Computed values

r2SCAN meta-GGA predicts that the (100) face of YAu₄ in C2/m, #12 (10.0 Å slab) has a surface energy γ of 1.28 J m-2. r2SCAN meta-GGA predicts that the (101̄0) face of Pd₆Cu₂Ge in P6̄2m, #189 (12.5 Å slab) has a surface energy γ of 1.48 J m-2. r2SCAN meta-GGA predicts that the (110) face of ScHfCoZn in P4mm, #99 (4.5 Å slab) has a surface energy γ of 1.70 J m-2. WC gives the (101) surface of Rh2AgZn3 in P4/mmm (11.5 Å film) (remark: doubtful: it includes the strain energy of another functional's geometry) a surface energy γ of 2.13 J m-2. HSE06 hybrid DFT gives the (101̄0) face of TiCu₂ in P6/mmm, #191 (10.9 Å slab) (remark: doubtful: it includes the strain energy of another functional's geometry) a surface energy γ of 2.03 J m-2. DFT (PBEsol) predicts that the (100) face of PdCuGa in I4mm, #107 (6.2 Å slab) has a surface energy γ of 1.50 J m-2. PET-OMAD-S (machine-learned potential) gives the (110) face of BaCa₄Zn in P4/mmm, #123 (5.4 Å slab) a surface energy γ of 0.40 J m-2. HSE06 hybrid DFT gives the (110) face of Mn₄Co₃Ni in P4/mmm, #123 (8.0 Å slab) (remark: doubtful: it includes the strain energy of another functional's geometry) a surface energy γ of 1.32 J m-2. HISS gives the (010) face of Be₂Zn₃SSe₄ in Cm, #8 (5.7 Å slab) (remark: doubtful: it includes the strain energy of another functional's geometry) a surface energy γ of 0.46 J m-2. r2SCAN meta-GGA gives the (11-20) surface of Ca2NCl in P63/mmc (5.4 Å film) a surface energy γ of 1.08 J m-2. PET-OMAD-S (machine-learned potential) gives the (112̄0) face of MAX-phase Hf₂AlC (8.1 Å slab) a surface energy γ of 2.28 J m-2. r2SCAN+rVV10 predicts that the (001) surface of NiTi2O5 in Cmcm (9.8 Å film) (remark: doubtful: it includes the strain energy of another functional's geometry) has a surface energy γ of 1.58 J m-2. DFT (PBEsol) gives the (11-20) surface of Zr2WVC4 in R3m (7.9 Å film) a surface energy γ of 2.98 J m-2. HSE06 hybrid DFT gives the (100) surface of CsRbPdSe2 in Imm2 (11.5 Å film) (remark: doubtful: it includes the strain energy of another functional's geometry) a surface energy γ of 0.57 J m-2. HSE12s gives the (001) face of Zr₂O in P4₂/mnm, #136 (8.1 Å slab) (remark: doubtful: it includes the strain energy of another functional's geometry) a surface energy γ of 1.90 J m-2. r2SCAN meta-GGA gives the (110) surface of AlY in Pm-3m (7.6 Å film) (remark: doubtful: it includes the strain energy of another functional's geometry) a surface energy γ of 1.23 J m-2. MACE-MPA-0 (machine-learned potential) gives the (100) face of Ti₃Ge₂ in P4/mbm, #127 (10.1 Å slab) a surface energy γ of 2.17 J m-2. AM05 predicts that the (110) face of TiMnRhCo in F4̄3m, #216 (8.4 Å slab) (remark: doubtful) has a surface energy γ of 2.43 J m-2. r2SCAN+SOC predicts that the (311) face of L1₂-ordered Pt₃Ag (3.6 Å slab) has a surface energy γ of 1.71 J m-2. HSE06 hybrid DFT gives the (100) face of Au₂GeBi₂ in P1̄, #2 (7.9 Å slab) (remark: doubtful: it includes the strain energy of another functional's geometry) a surface energy γ of 0.30 J m-2. HISS+SOC gives the (001) surface of BeTlBr3 in C2/m (16.3 Å film) (remark: doubtful: it includes the strain energy of another functional's geometry) a surface energy γ of 0.02 J m-2. HSE12s gives the (100) face of HfTaC₂ in P4/nmm, #129 (6.4 Å slab) (remark: doubtful: it includes the strain energy of another functional's geometry) a surface energy γ of 3.82 J m-2. r2SCAN+SOC predicts that the (101) face of Ir₈Pt in I4/mmm, #139 (13.9 Å slab) (remark: doubtful: it includes the strain energy of another functional's geometry) has a surface energy γ of 2.93 J m-2. r2SCAN meta-GGA gives the (010) face of InPd₄Sb₃ in Imm2, #44 (11.2 Å slab) a surface energy γ of 1.08 J m-2. r2SCAN meta-GGA gives the (100) face of Sn₂HgBi₂ in P4/mbm, #127 (8.6 Å slab) a surface energy γ of 0.23 J m-2. HSE06 hybrid DFT predicts that the (101) face of La₄PdNi in P4/mcc, #124 (9.5 Å slab) (remark: doubtful: it includes the strain energy of another functional's geometry) has a surface energy γ of 0.74 J m-2. HSEsol gives the (100) face of Hf₂Ti₄In₃ in C2/m, #12 (20.7 Å slab) (remark: doubtful: it includes the strain energy of another functional's geometry) a surface energy γ of 1.90 J m-2. r2SCAN+rVV10 gives the (112̄0) face of SrRuFeO₆ in P312, #149 (5.0 Å slab) a surface energy γ of 0.73 J m-2. DFT (PBEsol) predicts that the (11-20) surface of CaNbB4 in P6/mmm (6.2 Å film) has a surface energy γ of 2.85 J m-2. PET-OMat-S (machine-learned potential) predicts that the (110) face of Zr₄CoPt in P4/mcc, #124 (9.1 Å slab) has a surface energy γ of 1.48 J m-2. optB86b-vdW gives the (001) face of SiO₂ in P2₁/c, #14 (4.1 Å slab) (remark: doubtful: it includes the strain energy of another functional's geometry) a surface energy γ of 0.66 J m-2. Experimentally, SiO2 (phase not stated) has a mean surface energy of 0.287 J/m² (surface free energy in vacuo). SCAN+rVV10 gives the (100) surface of Pd8As2P in C2/m (20.2 Å film) (remark: doubtful: it includes the strain energy of another functional's geometry) a surface energy γ of 1.39 J m-2.